DFT results

We ran rev-vdW-DF2 on CH3OH adsorbed on Al-terminated D023-ZrAl3(110) (remark: this method missed its lab check on binding energies) and found that its Gibbs adsorption energy within the harmonic approximation at 200 °C and 10 Pa is 0.39 eV, its Gibbs adsorption energy within the harmonic approximation at 300 °C and 10 Pa is 0.63 eV and its Gibbs adsorption energy within the harmonic approximation at 400 °C and 10 Pa is 0.86 eV.
We ran optB88-vdW//rev-vdW-DF2 on AlH3(N(CH3)3)/Ni2Al3(10-11) (Al-terminated) (remark: the same calculation in rev-vdW-DF2 missed its lab check on binding energies) and found that its Gibbs adsorption energy within the harmonic approximation at 200 °C and 10 Pa is -0.62 eV, its Gibbs adsorption energy within the harmonic approximation at 300 °C and 10 Pa is -0.34 eV and its Gibbs adsorption energy within the harmonic approximation at 400 °C and 10 Pa is -0.06 eV.